DFT results

Task: estimate the r²SCAN+rVV10 result for AlMe2Cl adsorbed on the bare Pt(111) surface (coverage 0.94 per nm², intact) (remark: partly dissociated, with a bond stretched by over 18%).
Answer: shortest bond from adsorbate Al to surface Pt 2.37 Å, shortest bond from adsorbate C to surface Pt 2.11 Å, largest change in Al-C bond length on adsorption 0.489 Å, largest change in Al-Cl bond length on adsorption -0.013 Å and largest change in C-H bond length on adsorption 0.010 Å